Simulation summary

compound, symmetry, system, method, remark, result
CH2CH2OH adsorbed on Ru(0001) precovered with 1.9 chd per nm², -, "1.59 nm² cell, chd: 1,3-cyclohexadiene", rev-vdW-DF2, -, shortest adsorbate-to-substrate C–Ru bond distance 2.17 Å; shortest adsorbate-to-substrate H–Ru bond distance 1.97 Å; shortest adsorbate-to-substrate O–Ru bond distance 2.27 Å; longest C–H bond in the adsorbed species 1.16 Å; intra-adsorbate C–C bond length 1.52 Å; C-O bond length of the adsorbed species 1.46 Å
β-Si3N4(0001) with 6.0 NH2 and 6.0 NH per nm², -, "band of the N-H stretch of hydrogen-bonded NH bonded to Mo and Si (one mode per cell) at the reacting site after the step N-H* + Mo(NtBu)2(NMe2)2 → N-Mo(NtBu)2(NMe2)* + HNMe2, 1.5 nm² cell", r²SCAN+rVV10, the product may have lower forms, "average length of the stretching bonds 1.025 Å; interatomic force constant along the bond axis, from the Cartesian Hessian 36.8 eV/Å²; hydrogen-to-nitrogen distance in the hydrogen bond 2.07 Å"
β-Ga₂O₃, -, "Ga monovacancy paired with a S substitutional on O (V_{Ga}–S_{O}), CN(Ga site) = 4 O at 1.84 Å on average, CN(O site) = 3 Ga at 1.87 Å on average, total moment 0 μ_B in the +3 charge state and 1 μ_B in the +2 charge state", DFT (r2SCAN), it has rearranged away from the named sites; the same atoms are lower as another defect; one charge is never the lowest (negative U); such energies were too low in their lab check, vertical photoionization energy for electron emission from charge state +2 2.16 eV
gas-phase abstraction Rh(EtCp)(cod) + H → Rh(cyclo[C(CHCH3)CHCHCHCH])(cod) + H2, -, "cod: 1,5-cyclooctadiene", ωB97M-V//ωB97X-D3(BJ), this method missed its lab check on transition metals' reaction enthalpies, "molar reaction enthalpy ΔrH at T = 298 K -58.7 kJ mol⁻¹; ΔrG(100 °C, 1 bar) -69.4 kJ mol⁻¹; ΔrG(200 °C, 1 bar) -72.2 kJ mol⁻¹; ΔrG(300 °C, 1 bar) -75.2 kJ mol⁻¹; ΔrG(400 °C, 1 bar) -78.2 kJ mol⁻¹"
MoF₅* → MoF₄* + F* on Mo(110) precovered with 14.3 Al/nm², -, slab cell with a surface area of 1.12 nm², RPBE//rev-vdW-DF2, the top lies below the separated reactants or products, "transition-state energy relative to the gas-phase reactant -2.13 eV; change in transition-state energy from the clean surface, with both energies relative to the gas 0.36 eV"
tetragonal WSi₂, I4/mmm, "vacancy-assisted K migration, Si sublattice, paired with V_Si, rich limits at the elemental references or the onset of spontaneous vacancy formation, other compounds not considered", RPBE on r²SCAN geometries, the same calculation in r2SCAN missed its lab check; may not be converged with the cell's size; diffusion in real samples may be far faster, "activation energy of diffusion with equilibrium vacancies, W-rich 1.65 eV; activation energy of diffusion with equilibrium vacancies, Si-rich 2.11 eV"
am-HfO₂ with a surface F concentration of 6.7 at./nm², -, "Hf atom (bonded to 4 Cl, and to 2 F of the surface) of intact adsorbed HfCl4, adsorbate coverage of 0.84 per nm²", r²SCAN ΔSCF on r²SCAN+rVV10 geometries, "its lab check passed, but had no case like this; one small patch, and a learned potential made the glass; the surface is metastable, as it has a lower form; a bond of the surface opens; less sure for a transition metal in a compound", "Hf 4f7/2 BE shift from the substrate signal 1.00 eV; Hf 4f7/2 core-level shift excluding final-state screening, relative to the same line of the substrate 0.74 eV; final-state contribution to the Hf 4f7/2 core-level shift relative to the substrate peak 0.26 eV"
decomposition of surface-bound Ir(CH₂CHCH₂)(CO)₃ to surface-bound Ir(CH₂CHCH)(CO)₃ and hydrogen adatom on Ir(111), -, -, harmonic transition-state theory on RPBE//rev-vdW-DF2, "a bond is so stretched that an adsorbate may be little more than its pieces; a ligand is bound by another atom than usual; the barrier may be far too high, as the path may not begin at the reactant's lowest pose; it probably has a faster way to split", base-10 logarithm of the forward reaction rate constant in s⁻¹ at 200 °C 6.0; base-10 logarithm of the forward reaction rate constant in s⁻¹ at 300 °C 7.2; base-10 logarithm of the forward reaction rate constant in s⁻¹ at 400 °C 8.2